Mn2V2O7 (C2/m) was studied in LDA, where its mean distance from Mn to its 6 nearest neighbours equals 2.045 Å.